| crystal | space group | system | functional | remark | result |
|---|---|---|---|---|---|
| Ir4Cu3 | R3 | at 10 GPa | r2SCAN meta-GGA | - | change in volume -3.354 % |
| AlNiCo₂ | P4/mmm | - | DFT-LDA | - | volume 10.6 Å³ per atom |
| GaTaO4 | F-43m | - | LDA+U | doubtful | hole mass (harmonic mean over directions) 3.045 m_e |
| CdPb₃S₂Se₂ | R3m | uniaxial strain ε = -4.5% along [112̄0] | DFT-LDA | - | calculated smallest direct gap 0.751 eV |
| VKBr₅Cl | Imm2 | - | vdW-DF3-opt1 | - | energy of formation -1.25 eV per atom |
| Ga₂Pt₂YSr | P3̄m1 | - | MACE-MPA-0 (machine-learned potential) | - | lowest optical phonon at the zone centre (negative if imaginary) 58.60 cm⁻¹ |
| GeSi₅ | I4̄m2 | uniaxial strain ε = -1% along [110] | r2SCAN meta-GGA | - | volume 20.4 Å³ per atom |
| CuW₄ | I4/m | - | DFT (PBEsol) | - | lowest optical phonon at the zone centre (negative if imaginary) 130.3 cm⁻¹; resistivity from phonons at 300 K (in the basal plane) 40.42 μΩ cm; resistivity from phonons at 300 K (along c) 24.30 μΩ cm; electron-phonon coupling constant λ 0.776; electrons' mean free path at 300 K 3.210 nm |
| Sn₃CuO₄ | Pmm2 | - | r²SCAN+rVV10 | - | density of states within about 0.2 eV of the Fermi level 0.214 states/eV per atom |
| La₄Ba₂S₅O₃ | Cm | - | DFT (PBEsol) | - | energy of formation -2.52 eV per atom |
| Y₂B₃C | Imm2 | - | r2SCAN meta-GGA | - | energy of formation -0.54 eV per atom |
| ZnCoSb | F4̄3m | - | DFT (PBEsol) | - | volume 16.4 Å³ per atom |
| AlB3P2As2 | P3m1 | -2% biaxial strain in the (0001) plane | HSE06 hybrid DFT | - | density of states within about 0.2 eV of the Fermi level 0.161 states/eV per atom |
| CsLiZrF6 | P312 | - | DFT-LDA | - | calculated band gap 6.94 eV |
| Al₂NiPt | P4/mmm | - | mBEEF | - | volume 12.8 Å³ per atom |
| IrCdRbBrCl₅ | P1 | - | TM | - | energy of mixing from RbCdIrCl6 and RbCdIrBr6 in the P312 structure -1.570 meV/atom |